{"formula": "CSe2", "sg": "Cmce", "case": "at 6 GPa", "xc": "hybrid DFT (HSE06)", "calculated band gap [eV]": 1.36}
{"formula": "AuCo₄Ta", "sg": "F-43m", "case": "FM ordering", "xc": "DFT (r2SCAN)", "remark": "doubtful", "volume [Å³ per atom]": 12.8}